DFT results

Within r2SCAN+rVV10, the reaction [C6H9]* + RuO4 → [C6H9]O2RuO2* at a full inhibitor layer of 1-hexyne (bound by BuCCH → C6H9* + ½ H2; 6.3 per nm²), less one molecule per cell, on clean (0001) surface of ruthenium (1.57 nm² cell) is found to have a shorter reacting C-O distance at the transition state of 1.36 angstrom and a longer reacting C-O distance at the transition state of 1.86 angstrom. The reaction Ru(tmm)(CO)3 → RuC7H6O3* (in which the surface's O-H bond parts; Ru(tmm)(CO)3 = tricarbonyl(trimethylenemethane)ruthenium) at a full inhibitor layer of butanethiol (bound by BuSH + OH* → C4H9S* + H2O; 5.8 per nm²), less one molecule per cell, on hydroxylated hexagonal La2O3(0001), with 10.0 OH per nm² (1.20 nm² cell) was studied in r2SCAN+rVV10 (remark: an unconfirmed saddle; the slab has a lower form; the surface has many forms, and lower ones may exist), where its TS bond length of the reacting C–O pair equals 1.81 angstrom and its TS bond length of the reacting O–H pair equals 0.99 angstrom.